Computed values

| Crystal | Space group | System | Method | Remark | Result |
|---|---|---|---|---|---|
| Hg4TeS3 | Pmn2_1 | - | r2SCAN+rVV10 | - | V/N 27.7 Å^3/atom |
| LaPd2Si | Pnma | - | r²SCAN | - | heat of formation -0.93 eV/atom |
| In3Se4 | P-43m | - | r2SCAN+rVV10, from the optical spectrum | - | plasma frequency ωp of the free electrons 3.09 eV |
| InAsS4 | I-4 | - | r2SCAN+rVV10 | - | rigidity modulus 12 GPa; tensile modulus 31 GPa |
| La4Ga2Sn5 | P2/m | - | r2SCAN+rVV10 | - | V/N 28.3 Å^3/atom |
| Ag2SnSe2S | Cmc2_1 | - | perturbation theory (r2SCAN) | - | electronic dielectric constant supplied to AMSET 9.4 |
| Gd4O4Se3 | Amm2 | temperature: 300 | Boltzmann equation in PET-OMat, on a structure that the potential relaxed and DFT didn't | without scattering by spins | κ_lat along the b axis at room temperature from the phonon Boltzmann equation with a machine-learned potential 5.88 W m-1 K-1; MLIP-based BTE lattice thermal conductivity along c at room temperature 2.18 W m-1 K-1 |
| BiSbSeBr | R-3m | - | r²SCAN | - | bulk modulus 16 GPa |
| Mg3Nb2O8 | I4_1/a | (121) face | r²SCAN | - | IP 6.66 eV |
| Tb5Ru2Te2 | Cmcm | - | r²SCAN | - | density 8.87 g/cm^3; decomposition energy (negative if stable) 36 meV/atom; electronic density of states at the Fermi level N(EF) 0.74 per eV per atom |
| Tb2CF2 | P-3m1 | - | BSE on r2SCAN | - | C K-edge linear dichroism 1.60 Mb; redshift of the first carbon K-edge peak from the conduction band onset by the Bethe-Salpeter equation -2.4 eV |
| NaCrSe2 | R-3m | gap: G0W0, wavelength: 365, period: 100, width: 30, height: 150 | r2SCAN with the gap of VASP's G0W0 from r2SCAN, with independent particles | - | film RI at 365 nm 2.86; optical constant k of the film at 365 nm 1.28 |